DFT-r2SCAN gives LuAP (LuAlO₃) (space group R3̄c) a mean Bader basin volume (Lu) of 11.5 Å³, a mean Bader basin volume (Al) of 3.0 Å³ and a mean Bader basin volume (O) of 11.6 Å³.
DFT-r2SCAN predicts that La₂Al (space group Pnma) has a mean Bader basin volume (La) of 28.4 Å³ and a mean Bader basin volume (Al) of 35.5 Å³.
DFT-r2SCAN predicts that Cr₅B₃ (space group I4/mcm) has a mean Bader basin volume (Cr) of 9.1 Å³ and a mean Bader basin volume (B) of 8.9 Å³.
DFT-r2SCAN gives LaPtAg (space group Pmma) a mean Bader basin volume (La) of 21.8 Å³, a mean Bader basin volume (Pt) of 24.7 Å³ and a mean Bader basin volume (Ag) of 25.6 Å³.